DFT-PBE run on MnFe2Co in R-3m, -1% uniaxial strain along [11-20] (remark: doubtful) finished: cell volume per atom = 11 Å3/atom
rVV10 run on CsCl-type MgPd in #221 finished: density of states within about 0.2 eV of the Fermi energy = 0.431 states/eV per atom, Drude ħω_p (rms average over x, y and z) = 7.515 eV, ⟨ρλ⟩ (orientational average) = 8.159 10⁻¹⁶ Ω m²
DFT-PBE run on CoAgP4 in P21/c finished: average nearest-neighbor distance at the 4-coordinate P site = 2.339 angstrom
DFT-PBEsol run on Al2As3Ga2P in #160 finished: computed electronic band gap = 1.1 eV
MACE-MPA-0 (machine-learned potential) run on Hg2MgSTe2 in #156 finished: K0 = 38 GPa
SevenNet-l3i5 (machine-learned potential) run on HfPSbTi in #156, ordered P3m1 structure with 25% unlike-atom pairs finished: cell volume per atom = 19 Å3/atom
r2SCAN+SOC run on GeSb2Te4 in I-4m2 (remark: doubtful: it includes the strain energy of another functional's geometry) finished: formation energy = 0.0 eV atom⁻¹; vs lab value: GeSb2Te4 (phase not stated): formation enthalpy = -92 kJ/mol
DFT-PBEsol run on GaN3Sc2 in #139, at the lattice parameters of Sc2InN3 finished: computed electronic band gap = 0.5 eV
DFT-PBEsol run on As2Cd2Sr in #164, biaxially strained by +1.2% in the (0001) plane finished: lowest Γ-point phonon frequency excluding acoustic modes (imaginary reported as negative) = 60.19 1/cm
PBE0 run on AlN2Sc in #156 finished: computed Eg^dir = 5.424 eV
PBE+U run on Co4Gd2Ge7Zr2 in #139 finished: formation energy = -0.6 eV atom⁻¹
DFT-PBEsol run on FeNiPdPt in #47, -1% strain applied along the [001] axis finished: density of states within about 0.2 eV of the Fermi energy = 0.829 states/eV per atom, avg. Fermi velocity vF = 3.036 10⁵ m/s, spin polarisation near the Fermi level = -56.67 %, largest local magnetic moment (spin contribution) = 3.274 Bohr magnetons